First-principles data

| Compound | Space group | Functional | d(log moment)/d(log volume) | Bulk modulus under hydrostatic loading [GPa] |
|---|---|---|---|---|
| Fe4Co8Al3Si | R-3m, no. 166 | r2SCAN | 0.33 | 212 |
| tetragonal MnCuAs | P4/nmm | r2SCAN | 0.56 | 83.0 |
| NiPtF2 | R-3m, no. 166 | r2SCAN+U+rVV10 | 0.11 | 34.7 |
| V6CrFe | Cmmm, no. 65 | r2SCAN | 5.43 | 162 |
| TiVMoPt | F-43m, no. 216 | r2SCAN | 4.64 | 206 |
| Sr11In3Al4 | Fm-3m, no. 225 | r2SCAN | 1.63 | 26.0 |
| Sc6RhSb2 | P-62m, no. 189 | r2SCAN | 0.58 | 80.4 |
| LaY2Fe9 | R-3m, no. 166 | r2SCAN | 0.82 | 91.3 |
| Zr3Co2Ge4 | C2/m, no. 12 | r2SCAN | 1.66 | 143 |
| CoPt5Sb | P4/mmm, no. 123 | r2SCAN | 0.28 | 203 |
| Co5Ni3 | Cmmm, no. 65 | r2SCAN | 0.41 | 224 |
| ZnNiRhO4 | Imma, no. 74 | r2SCAN+U | 0.70 | 182 |
| La8S | P-62m, no. 189 | r2SCAN | 2.55 | 29.1 |
| FeNi4Ir | Cmmm, no. 65 | r2SCAN | 0.53 | 230 |
| VCr3Al2C2 | P3m1, no. 156 | r2SCAN | 2.75 | 158 |
| Ti2NiIr2CuAl2 | P-4m2 | r2SCAN | 0.70 | 202 |